At the HSE06 level, a manganese–hydrogen defect pair (Mn<sub>Ga</sub>–H<sub>i</sub>) in wurtzite GaN [P6<sub>3</sub>mc] (charge +1, spin 2, about Cs symmetry, nucleus: Ga with 4 N at 1.92 to 1.99 Å, 2.78 Å from the atom with the most spin) shows a nuclear quadrupole coupling constant (NQCC) of gallium-69 of 18.8 MHz, an asymmetry parameter η of 0.83, an integrated spin magnetization in the atom's Voronoi volume of 0.004 electrons, a l = 0 projected spin population in the atom's PAW sphere of 0.002 electrons, an atomic p spin population ρ<sub>p</sub> (PAW sphere) of 0.001 electrons and a d-orbital spin population in the atom's PAW sphere of 0.002 electrons.